gaseous MoH(CO)4, name: tetracarbonylhydridomolybdenum | G0W0@ωB97X-D3(BJ)//ωB97X-D3(BJ) (remark: not checked against measurements) | binding energy of occupied level 7 counted down from the HOMO, degenerate levels counted once 14.4 eV | binding energy of occupied level 8 counted down from the HOMO, degenerate levels counted once 15.5 eV | binding energy of occupied level 9 counted down from the HOMO, degenerate levels counted once 15.7 eV | binding energy of occupied level 10 counted down from the HOMO, degenerate levels counted once 16.0 eV | binding energy of occupied level 11 counted down from the HOMO, degenerate levels counted once 18.7 eV | binding energy of occupied level 12 counted down from the HOMO, degenerate levels counted once 19.1 eV
amorphous gallium zinc oxide with an atomic Ga:Zn ratio of 2:1, O atom (bonded to 1 Ga and 2 Zn; to 1 Ga and 3 Zn without the defect; 2.82 Å from the defect) at an O vacancy holding two H (charge +2; as one H on metal and a hydroxyl; the missing O was bonded to 2 Ga and 1 Zn; nearest metals Zn at 1.7 Å, Ga at 1.8 Å, Ga at 3.1 Å, Ga at 3.3 Å and Ga at 3.3 Å) | DFT (r2SCAN) (remark: such values missed their lab check; a learned potential made the glass; includes a lasting rearrangement of the glass) | ¹⁷O quadrupolar coupling constant C_Q 4.55 MHz | electric-field-gradient (EFG) asymmetry η 0.22
gaseous SiMe3(tBu), name: (tert-butyl)trimethylsilane | G0W0@ωB97X-D3(BJ)//ωB97X-D3(BJ) | binding energy of occupied level 7 counted down from the HOMO, degenerate levels counted once 14.4 eV | binding energy of occupied level 8 counted down from the HOMO, degenerate levels counted once 14.9 eV | binding energy of occupied level 9 counted down from the HOMO, degenerate levels counted once 15.0 eV | binding energy of occupied level 10 counted down from the HOMO, degenerate levels counted once 16.1 eV | binding energy of occupied level 11 counted down from the HOMO, degenerate levels counted once 18.3 eV
reaction consuming 5 Ti(C<sub>6</sub>H<sub>6</sub>)<sub>2</sub>(g) and 9 SiH<sub>2</sub>Cl<sub>2</sub>(g) and releasing 10 C<sub>6</sub>H<sub>6</sub>(g), 6 SiHCl<sub>3</sub>(g) and 6 H<sub>2</sub>(g) per Ti<sub>5</sub>Si<sub>3</sub>(s) formed | r2SCAN+rVV10//rev-vdW-DF2 (remark: this method missed its lab check, putting depositions too far uphill) | electronic energy of reaction -6.32 eV | Gibbs reaction energy at 200 °C, all gases at 1 bar each -10.76 eV | Gibbs reaction energy at 300 °C, all gases at 1 bar each -11.66 eV | Gibbs reaction energy at 400 °C, all gases at 1 bar each -12.56 eV